Relaxed structures from a DFT study of IrH(PF3)4 adsorbed on Ir(111) precovered with 5.6 NH per nm²

They can include metastable forms and reference structures, such as a clean host or a free molecule. Learned potentials proposed many of the starting structures, and made any amorphous part.

A slab (F12H10Ir151N9P4), relaxed in rev-vdW-DF2 with the first 100 atoms held:
186
Lattice="13.643 0 0 -6.8215 11.8152 0 0 0 32.5" pbc="T T F"
Ir 1.364 0.788 6
Ir 4.093 0.788 6
Ir 6.821 0.788 6
Ir 9.55 0.788 6
Ir 12.279 0.788 6
Ir 0 3.151 6
Ir 2.729 3.151 6
Ir 5.457 3.151 6
Ir 8.186 3.151 6
Ir 10.914 3.151 6
Ir -1.364 5.514 6
Ir 1.364 5.514 6
Ir 4.093 5.514 6
Ir 6.822 5.514 6
Ir 9.55 5.514 6
Ir -2.729 7.877 6
Ir 0 7.877 6
Ir 2.729 7.877 6
Ir 5.457 7.877 6
Ir 8.186 7.877 6
Ir -4.093 10.24 6
Ir -1.364 10.24 6
Ir 1.364 10.24 6
Ir 4.093 10.24 6
Ir 6.822 10.24 6
Ir 0 0 8.228
Ir 2.729 0 8.228
Ir 5.457 0 8.228
Ir 8.186 0 8.228
Ir 10.914 0 8.228
Ir -1.364 2.363 8.228
Ir 1.364 2.363 8.228
Ir 4.093 2.363 8.228
Ir 6.822 2.363 8.228
Ir 9.55 2.363 8.228
Ir -2.729 4.726 8.228
Ir 0 4.726 8.228
Ir 2.729 4.726 8.228
Ir 5.457 4.726 8.228
Ir 8.186 4.726 8.228
Ir -4.093 7.089 8.228
Ir -1.364 7.089 8.228
Ir 1.364 7.089 8.228
Ir 4.093 7.089 8.228
Ir 6.821 7.089 8.228
Ir -5.457 9.452 8.228
Ir -2.729 9.452 8.228
Ir 0 9.452 8.228
Ir 2.729 9.452 8.228
Ir 5.457 9.452 8.228
Ir 0 1.575 10.456
Ir 2.729 1.575 10.456
Ir 5.457 1.575 10.456
Ir 8.186 1.575 10.456
Ir 10.914 1.575 10.456
Ir -1.364 3.938 10.456
Ir 1.364 3.938 10.456
Ir 4.093 3.938 10.456
Ir 6.822 3.938 10.456
Ir 9.55 3.938 10.456
Ir -2.729 6.301 10.456
Ir 0 6.301 10.456
Ir 2.729 6.301 10.456
Ir 5.457 6.301 10.456
Ir 8.186 6.301 10.456
Ir -4.093 8.665 10.456
Ir -1.364 8.665 10.456
Ir 1.364 8.665 10.456
Ir 4.093 8.665 10.456
Ir 6.821 8.665 10.456
Ir -5.457 11.027 10.456
Ir -2.729 11.027 10.456
Ir 0 11.027 10.456
Ir 2.729 11.027 10.456
Ir 5.457 11.027 10.456
Ir 1.364 0.788 12.684
Ir 4.093 0.788 12.684
Ir 6.821 0.788 12.684
Ir 9.55 0.788 12.684
Ir 12.279 0.788 12.684
Ir 0 3.151 12.684
Ir 2.729 3.151 12.684
Ir 5.457 3.151 12.684
Ir 8.186 3.151 12.684
Ir 10.914 3.151 12.684
Ir -1.364 5.514 12.684
Ir 1.364 5.514 12.684
Ir 4.093 5.514 12.684
Ir 6.822 5.514 12.684
Ir 9.55 5.514 12.684
Ir -2.729 7.877 12.684
Ir 0 7.877 12.684
Ir 2.729 7.877 12.684
Ir 5.457 7.877 12.684
Ir 8.186 7.877 12.684
Ir -4.093 10.24 12.684
Ir -1.364 10.24 12.684
Ir 1.364 10.24 12.684
Ir 4.093 10.24 12.684
Ir 6.822 10.24 12.684
Ir 2.728 0.012 14.899
Ir 8.184 0 14.906
Ir 10.916 0.002 14.904
Ir -1.36 2.368 14.919
Ir 1.363 2.364 14.882
Ir 4.091 2.364 14.88
Ir 6.817 2.367 14.921
Ir 9.548 2.366 14.855
Ir -2.728 4.724 14.923
Ir -0.002 4.723 14.851
Ir 5.457 4.723 14.852
Ir 8.187 4.727 14.922
Ir -4.093 7.096 14.856
Ir -1.364 7.085 14.922
Ir 1.361 7.083 14.905
Ir 4.098 7.086 14.905
Ir 6.824 7.085 14.922
Ir -2.73 9.446 14.912
Ir 8.185 9.449 14.913
Ir -0.002 9.45 14.853
Ir 2.727 9.453 14.902
Ir 5.456 9.451 14.854
Ir -1.371 11.808 14.918
Ir 6.826 11.806 14.916
Ir 2.73 4.691 14.992
Ir -0.05 1.522 17.139
Ir 5.514 1.518 17.145
Ir 9.55 3.926 17.124
Ir -1.392 3.957 17.135
Ir 6.848 3.954 17.138
Ir -2.741 6.316 17.112
Ir -0.008 6.301 17.113
Ir 5.465 6.303 17.115
Ir 8.197 6.315 17.108
Ir 2.726 6.352 17.085
Ir -1.318 8.652 17.117
Ir 6.777 8.65 17.122
Ir -5.45 11.019 17.135
Ir -2.738 11.017 17.135
Ir 2.73 11.024 17.074
Ir 8.147 1.547 17.167
Ir 10.957 1.545 17.169
Ir 2.729 1.563 17.193
Ir 1.415 8.649 17.169
Ir 4.044 8.648 17.159
Ir -4.095 8.658 17.242
Ir 0.001 11.061 17.156
Ir 5.451 11.066 17.157
Ir 1.379 3.997 17.302
Ir 4.073 3.994 17.298
N 1.278 2.29 18.408
N 4.184 2.29 18.405
N 9.554 2.337 18.368
N -0.102 4.8 18.439
N 5.556 4.799 18.434
N 9.551 7.008 18.438
N 0.028 9.461 18.379
N 5.429 9.463 18.375
N -4.097 10.29 18.444
H 1.278 2.262 19.434
H 4.184 2.262 19.431
H 9.557 2.357 19.391
H 0.026 9.454 19.402
H 5.435 9.456 19.398
H -0.135 4.837 19.463
H 5.59 4.832 19.458
H 9.552 6.973 19.462
H -4.096 10.291 19.469
H 2.736 11.042 20.008
F 7.575 1.741 20.737
F 11.545 1.74 20.731
F 1.548 8.084 20.749
F 3.923 8.082 20.748
F -0.424 11.497 20.734
F 5.901 11.496 20.73
P 7.637 0.339 21.456
P 11.483 0.338 21.453
P 2.737 8.83 21.467
Ir 2.738 11.051 21.668
F 6.894 0.762 22.792
F 12.227 0.763 22.787
F 2.737 7.984 22.806
P 2.741 11.06 23.927
F 9.565 0.622 24.684
F 1.551 10.377 24.693
F 3.932 10.374 24.69
